Simulation summary

Task: estimate the r²SCAN result for slip by 1/3[-1100] on (0001) in SiC (space group P63mc) (4H polytype, in the glide set, with 2×10²⁰ free holes per cm³) (remark: not checked against measurements).
Answer: unstable stacking fault energy γ_usf with relaxation only normal to the slip plane 2987 mJ/m², position of the unstable stacking fault as a fraction of the slip vector (normal relaxation only) 0.5, maximum restoring stress, relaxation along the plane normal only 53.11 GPa and GSFE at full slip (normal relaxation only) 14.8 mJ/m²

Q: What does PBEsol on r²SCAN geometries give for slip by 1/3[2-1-10] on the (0001) plane in AlN (space group P63mc) (on the shuffle plane) (remark: not checked against measurements)?
A: The γus (normal and lateral relaxation) is 2469 mJ/m².

Q: What does r²SCAN give for slip by 1/3[-1-123] on the (11-22) plane in ZnS (space group P63mc) (interplanar spacing 1.22 Å at the slip plane) (remark: not checked against measurements)?
A: The unstable stacking fault energy γ_usf with relaxation only normal to the slip plane is 1320 mJ/m², the position of the unstable stacking fault as a fraction of the slip vector (normal relaxation only) is 0.73 and the maximum restoring stress, relaxation along the plane normal only is 12.63 GPa.

Task: estimate the PBEsol on r²SCAN geometries result for slip by 1/2[1-10] on the (111) plane in Ge (space group Fd-3m) (shuffle plane, p-type with a carrier density of 2×10²⁰ cm⁻³) (remark: not checked against measurements).
Answer: γus (normal and lateral relaxation) 1131 mJ/m²

Task: estimate the LDA on r²SCAN geometries result for slip by 1/3[-1-123] on the (11-22) plane in InP (space group P63mc) (interplanar spacing 1.33 Å at the slip plane) (remark: not checked against measurements).
Answer: unstable stacking fault energy γ_usf with relaxation only normal to the slip plane 1635 mJ/m²

Q: What does r²SCAN give for slip by 1/2[1-10] on the (111) plane in AlAs (space group F-43m) (shuffle plane, p-type with a carrier density of 2×10²⁰ cm⁻³) (remark: not checked against measurements)?
A: The γus (normal and lateral relaxation) is 1134 mJ/m² and the normalized displacement at the GSFE curve maximum, with sideways relaxation also allowed is 0.5.

Q: What does r²SCAN give for slip by 1/2[1-10] on the (111) plane in Si (space group Fd-3m) (glide set) (remark: not checked against measurements)?
A: The γus (normal and lateral relaxation) is 1910 mJ/m² and the normalized displacement at the GSFE curve maximum, with sideways relaxation also allowed is 0.75.

Task: estimate the PBEsol on r²SCAN geometries result for slip by 1/6[11-2] on the (111) plane in InAs (space group F-43m) (glide set, 2% biaxial compressive strain in the slip plane) (remark: not checked against measurements).
Answer: unstable stacking fault energy γ_usf with relaxation only normal to the slip plane 1098 mJ/m² and GSFE at full slip (normal relaxation only) 30.4 mJ/m²

Task: estimate the LDA on r²SCAN geometries result for slip by 1/6[11-2] on (111) in GaSb (space group F-43m) (in the glide set, with 10×10²⁰ free electrons per cm³) (remark: not checked against measurements).
Answer: unstable stacking fault energy γ_usf with relaxation only normal to the slip plane 1127 mJ/m² and GSFE at full slip (normal relaxation only) 38.5 mJ/m²

Q: What does RPBE on r²SCAN geometries give for slip by 1/3[-1-123] on the (11-22) plane in Ru (space group P63/mmc) (remark: not checked against measurements)?
A: The unstable stacking fault energy γ_usf with relaxation only normal to the slip plane is 2259 mJ/m².

Task: estimate the PBEsol on r²SCAN geometries result for slip by 1/3[-12-10] on (10-10) in GaN (space group P63mc) (between atomic planes 0.92 Å apart, between its closer planes) (remark: not checked against measurements).
Answer: γus (normal and lateral relaxation) 2651 mJ/m²

Q: What does LDA on r²SCAN geometries give for slip by 1/2[1-10] on the (001) plane in TiSi2 (space group Fddd) (2.13 Å gap between the atomic planes sheared past each other, unit cell with b < a < c) (remark: not checked against measurements)?
A: The unstable stacking fault energy γ_usf with relaxation only normal to the slip plane is 1491 mJ/m².

Task: estimate the LDA on r²SCAN geometries result for slip by 1/3[-12-10] on the (10-10) plane in GaP (space group P63mc) (slip plane in the smaller of the interplanar spacings, 1.11 Å) (remark: not checked against measurements).
Answer: unstable stacking fault energy γ_usf with relaxation only normal to the slip plane 2057 mJ/m²

Task: estimate the r²SCAN result for slip by [010] on (101) in PtSi (space group Pnma) (between atomic planes 1.53 Å apart, axes b < a < c) (remark: not checked against measurements).
Answer: unstable stacking fault energy γ_usf with relaxation only normal to the slip plane 713 mJ/m², position of the unstable stacking fault as a fraction of the slip vector (normal relaxation only) 0.45 and maximum restoring stress, relaxation along the plane normal only 8.64 GPa

Q: What does LDA on r²SCAN geometries give for slip by 1/2[1-10] on (111) in ZnSe (space group F-43m) (in the shuffle set, with 10×10²⁰ free holes per cm³) (remark: not checked against measurements)?
A: The γus (normal and lateral relaxation) is 744 mJ/m².

Q: What does HSE06 on r²SCAN geometries give for slip by 1/3[1-100] on (0001) in BeO (space group P63mc) (in the glide set, under 2% tensile biaxial strain in the plane) (remark: not checked against measurements)?
A: The unstable stacking fault energy γ_usf with relaxation only normal to the slip plane is 1465 mJ/m² and the GSFE at full slip (normal relaxation only) is 114 mJ/m².

Q: What does LDA on r²SCAN geometries give for slip by 1/2[1-10] on the (111) plane in Pb (space group Fm-3m) (remark: not checked against measurements)?
A: The γus (normal and lateral relaxation) is 51.4 mJ/m².

Q: What does PBEsol on r²SCAN geometries give for slip by 1/3[-12-10] on the (10-10) plane in Zr (space group P63/mmc) (remark: not checked against measurements)?
A: The unstable stacking fault energy γ_usf with relaxation only normal to the slip plane is 191 mJ/m².

Task: estimate the r²SCAN result for slip by 1/2[1-10] on the (111) plane in AlSb (space group F-43m) (shuffle plane, p-type with a carrier density of 10×10²⁰ cm⁻³) (remark: not checked against measurements).
Answer: unstable stacking fault energy γ_usf with relaxation only normal to the slip plane 939 mJ/m², position of the unstable stacking fault as a fraction of the slip vector (normal relaxation only) 0.5 and maximum restoring stress, relaxation along the plane normal only 7.47 GPa

Q: What does LDA on r²SCAN geometries give for slip by 1/2[1-10] on the (110) plane in BAs (space group F-43m) (remark: not checked against measurements)?
A: The unstable stacking fault energy γ_usf with relaxation only normal to the slip plane is 4294 mJ/m².

Task: estimate the LDA on r²SCAN geometries result for slip along [100] on the (010) plane of ZrSi2 (space group Cmcm) (slip cut through an interlayer gap of 1.54 Å, lattice constants b > a > c) (remark: not checked against measurements).
Answer: unstable stacking fault energy γ_usf with relaxation only normal to the slip plane 2434 mJ/m²

Task: estimate the LDA on r²SCAN geometries result for slip by 1/2[1-10] on the (111) plane in BN (space group F-43m) (shuffle plane, 2% in-plane biaxial compression) (remark: not checked against measurements).
Answer: unstable stacking fault energy γ_usf with relaxation only normal to the slip plane 7405 mJ/m²

Q: What does r²SCAN give for slip by 1/3[-12-10] on the (10-10) plane in Os (space group P63/mmc) (3% out-of-plane tensile strain, with work against the resulting constant stress counted in the energy) (remark: not checked against measurements)?
A: The unstable stacking fault energy γ_usf with relaxation only normal to the slip plane is 1133 mJ/m², the position of the unstable stacking fault as a fraction of the slip vector (normal relaxation only) is 0.38 and the maximum restoring stress, relaxation along the plane normal only is 17.99 GPa.

Task: estimate the r²SCAN result for slip along [001] on the (110) plane of IrAl (space group Pm-3m) (3% out-of-plane tensile strain, with work against the resulting constant stress counted in the energy) (remark: not checked against measurements).
Answer: unstable stacking fault energy γ_usf with relaxation only normal to the slip plane 1342 mJ/m², position of the unstable stacking fault as a fraction of the slip vector (normal relaxation only) 0.5 and maximum restoring stress, relaxation along the plane normal only 17.05 GPa

Task: estimate the PBEsol on r²SCAN geometries result for slip by 1/2[110] on the (001) plane in Al (space group Fm-3m) (remark: not checked against measurements).
Answer: unstable stacking fault energy γ_usf with relaxation only normal to the slip plane 395 mJ/m²

Q: What does r²SCAN give for slip by 1/3[-12-10] on (10-10) in Hf (space group P63/mmc) (remark: not checked against measurements)?
A: The unstable stacking fault energy γ_usf with relaxation only normal to the slip plane is 402 mJ/m², the position of the unstable stacking fault as a fraction of the slip vector (normal relaxation only) is 0.38 and the maximum restoring stress, relaxation along the plane normal only is 5.15 GPa.

Q: What does LDA on r²SCAN geometries give for slip by [001] on (010) in TiSi (space group Pnma) (between atomic planes 1.82 Å apart, axes b < c < a) (remark: not checked against measurements)?
A: The unstable stacking fault energy γ_usf with relaxation only normal to the slip plane is 2346 mJ/m².

Task: estimate the LDA on r²SCAN geometries result for slip along [100] on the (010) plane of MoSi2 (space group I4/mmm) (interplanar spacing 1.60 Å at the slip plane) (remark: not checked against measurements).
Answer: γus (normal and lateral relaxation) 2352 mJ/m²

Task: estimate the PBEsol on r²SCAN geometries result for slip by 1/6[11-2] on the (111) plane in Rh (space group Fm-3m) (ε⊥ = −3% (tension positive), energies as enthalpies at the resulting constant normal stress) (remark: not checked against measurements).
Answer: unstable stacking fault energy γ_usf with relaxation only normal to the slip plane 629 mJ/m² and GSFE at full slip (normal relaxation only) 217 mJ/m²

Q: What does r²SCAN give for slip by 1/6[11-2] on (111) in Al3Sc (space group Pm-3m) (between atomic planes 2.34 Å apart, under 2% tensile biaxial strain in the plane) (remark: not checked against measurements)?
A: The unstable stacking fault energy γ_usf with relaxation only normal to the slip plane is 624 mJ/m², the position of the unstable stacking fault as a fraction of the slip vector (normal relaxation only) is 0.76, the maximum restoring stress, relaxation along the plane normal only is 7.59 GPa and the GSFE at full slip (normal relaxation only) is 581 mJ/m².

Task: estimate the HSE06 on r²SCAN geometries result for slip by 1/2[1-10] on the (111) plane in GaAs (space group F-43m) (shuffle plane, p-type with a carrier density of 2×10²⁰ cm⁻³) (remark: not checked against measurements; the cell has little or no gap).
Answer: γus (normal and lateral relaxation) 1247 mJ/m²

Q: What does RPBE on r²SCAN geometries give for slip by 1/2[1-11] on the (110) plane in RuAl (space group Pm-3m) (3% out-of-plane tensile strain, with work against the resulting constant stress counted in the energy) (remark: not checked against measurements)?
A: The γus (normal and lateral relaxation) is 691 mJ/m².